compound	symmetry	system	theory	remark	A_iso(²⁹Si) [MHz]	axial component b of the ²⁹Si hyperfine tensor (A∥ = a + 2b) [MHz]
diamond cubic Si	Fd-3m	interstitial Ru, charge 0, spin 1, about Td symmetry, nucleus: Si with 4 Si at 2.36 Å, 6.08 Å from the atom with the most spin, mean of 24 alike	PBEsol on HSE06 geometries	the isotropic part lacks core polarization	-1.88	-0.44